Computed values

PET-OMat-S (machine-learned potential) gives Sr2Ca2Zn3 (space group R-3m) a G_Hill of 10.48 GPa, an aggregate Young's modulus Y (VRH) of 26.86 GPa, an elastic stiffness constant C11 of 36.57 GPa, an elastic stiffness constant C12 of 17.14 GPa, an elastic stiffness constant C13 of 14.56 GPa and an elastic stiffness constant C33 of 24.03 GPa.

PBEsol predicts that a cadmium substitutional on aluminum (CdAl) in In₄AlSb₅ (space group I4̄, no. 82) (substituted fraction x = 1/4) (remark: doubtful) has a substitutional energy of 0.5 eV.

HSE06 gives a neutral Te interstitial in Pb2SnSeTe2 (space group P3m1) (24-atom cell, from the pure elements) (remark: doubtful: it includes the strain energy of another functional's geometry) a ΔEf of 2.4 eV.

r²SCAN predicts that the (001) surface of LuNiAl2 (space group Cmcm) (6.8 Å film) has an average distance from each atom to its closest neighbor of 2.481 angstrom, a z_max − z_min of the slab's atomic positions of 5.863 angstrom and a shortest interatomic distance of 2.378 angstrom.